La2PdPtGa4Al8 in I4/mmm by vdW-DF3-opt1 -> density of states N(E) averaged over approximately E_F ± 0.4 eV 0.229 states/eV per atom
tetragonal RbMnS2 (rubidium manganese sulfide) in No. 119 by PET-OMat-S (machine-learned potential) (remark: not the ground state) -> enthalpy of formation -0.8 eV/atom
monoclinic In4Se5S3 in No. 8, ordered, space group Cm, 40% unlike pairs by rVV10 -> total energy minus that of the Cm configuration in which 44% of pairs are unlike -3.243 meV atom⁻¹
tetragonal cadmium aluminate in No. 111 by PBEsol -> effective mass of electrons 0.33 m0
rhombohedral Cu3TaS3Te in No. 160, -2% uniaxial strain parallel to [1-100] by MACE-MPA-0 (machine-learned potential) -> average volume per atom 23 Å3/atom
rhombohedral magnesium thioaluminate in No. 166 by vdW-DF3-opt2 (remark: doubtful) -> effective mass of electrons 0.26 m0
rhombohedral TlInF6 (thallium indium fluoride) in No. 148 by r2SCAN -> Voigt–Reuss–Hill shear modulus 17.56 GPa, polycrystalline Young's modulus (Hill) 43.21 GPa, elastic stiffness constant C11 40.47 GPa, elastic stiffness constant C12 6.54 GPa, elastic stiffness constant C13 28.26 GPa
tetragonal V2Co4PtGeSi4 in No. 107, at a pressure of 2.5 GPa by PBEsol+DMFT -> highest long-lived on-site d-electron moment in the paramagnetic (PM) phase 0.384 Bohr magnetons, maximum short-time (τ = 0) d-shell moment 1.871 Bohr magnetons, quasiparticle mass renormalization 1.407
Ba2SnTe5 in Cm by PET-MAD-S 1.6 (machine-learned potential) -> enthalpy of formation -1.1 eV/atom
orthorhombic Hf2PdO (hafnium palladium oxide) in No. 63 by PBEsol -> average volume per atom 15 Å3/atom
rhombohedral Ga5NAs2Sb2 in No. 160 by r2SCAN -> average volume per atom 23 Å3/atom
tetragonal CuAl2AsSe2 in No. 119, in the CuAl2PSe2 lattice by PBEsol -> reciprocal of the direction-averaged inverse hole effective mass 0.331 m0